GGA-PBEsol run on BeZn4SeTe4 in Imm2 finished: formation enthalpy = -0.42 eV atom⁻¹
LDA run on As2GeSTe3 in R3m (remark: doubtful: it includes the strain energy of another functional's geometry) finished: formation enthalpy = -0.08 eV atom⁻¹
rVV10 run on AlBr5H2 in P1 finished: formation enthalpy = -0.87 eV atom⁻¹
N12 run on CuAu-ordered CuInSe2 finished: formation enthalpy = -0.38 eV atom⁻¹; vs expt.: CuInSe2 (I-42d): formation enthalpy -200 kJ/mol